Calculated properties

O atom in an interstitial site of the asymmetric 22° (10 9̄ 1̄ 7)/(5 1̄1 6 7) GB in hcp Ru, MLFF-screened site, rank 114 out of 136 counting from the most stable, areal solute concentration 0.84 atoms/nm²; PBEsol (remark: not checked against measurements); ΔE_seg (reference: solute at its most stable site in bulk Ru, negative = favourable) -0.42 eV